{"formula": "monoclinic Ga2O3", "case": "Li_{Ga}-Si_{Ga} complex, charge +1, spin 1, on the Ga site with 4 O at a mean 1.84 Å and the Ga site with 4 O at a mean 1.84 Å, about C1 symmetry, nucleus: Li with 4 O at 1.84 to 1.97 Å, part of the defect, 1.97 Å from the atom with the most spin", "xc": "hybrid DFT (HSE06)", "principal ⁷Li hyperfine value (smallest in size) [MHz]": -0.76, "principal ⁷Li hyperfine value (middle in size) [MHz]": -1.88, "principal ⁷Li hyperfine value (largest in size) [MHz]": -5.89}